Computed values

With PBE0-D3(BJ), we obtain for gaseous Co(iPr-fmd)3 (iPr-fmd: N,N'-diisopropylformamidinato) a min. d(Co-N) (central atom–ligand) of 1.942 Å, a maximum centre–ligand Co–N bond distance of 1.970 Å, a partial charge on the central Co from IAO population analysis of 1.17 e and a Bader charge of the central Co atom of 1.34 e.